Simulation summary

VRuO3 (P-1), (010) surface, 12.7 Å film; r²SCAN (remark: doubtful); work function φ: 4.38 eV